Calculations on holes in NaPTeO5 (P-1) with HSE06 + spin-orbit coupling yield a Seebeck coefficient (1e+18 cm⁻³ doping, 900 K) of 743 μV/K, a Seebeck coefficient (1e+19 cm⁻³ doping, 900 K) of 545 μV/K, a Seebeck coefficient (1e+20 cm⁻³ doping, 900 K) of 347 μV/K and a Seebeck coefficient (1e+21 cm⁻³ doping, 900 K) of 154 μV/K. Calculations on electrons in the conduction band of Li2Cs2GeO4 (No. 2) with HSE06 + spin-orbit coupling yield a Seebeck coefficient (1e+18 cm⁻³ doping, 600 K) of -470 μV/K, a Seebeck coefficient (1e+19 cm⁻³ doping, 600 K) of -276 μV/K and a Seebeck coefficient (1e+20 cm⁻³ doping, 600 K) of -108 μV/K. With HSE06 + spin-orbit coupling, we obtain for holes in lithium tin oxide Li8SnO6 (No. 148) a Seebeck coefficient (1e+18 cm⁻³ doping, 900 K) of 891 μV/K, a Seebeck coefficient (1e+19 cm⁻³ doping, 900 K) of 692 μV/K, a Seebeck coefficient (1e+20 cm⁻³ doping, 900 K) of 494 μV/K and a Seebeck coefficient (1e+21 cm⁻³ doping, 900 K) of 296 μV/K. Calculations on MnZr(BO3)2 (R-3) (at 600 K) with r2SCAN+U yield a lattice component of thermal conductivity (κ_l) of 3.4 W/m-K, a k_L (no isotope scattering) of 3.5 W/m-K, a lattice thermal conductivity κ_L for 100 nm grains of 2.9 W/m-K, a phonon thermal diffusivity of 1.0 mm²/s, an isochoric volumetric heat capacity of 3.39 MJ/(m³ K) and an anharmonic linewidth/frequency (heat-capacity-weighted, %) of 3.5.